Computed values

## YAuSi [P63/mmc, no. 194]
r2SCAN meta-GGA results
ΔH_f: -0.9 eV per atom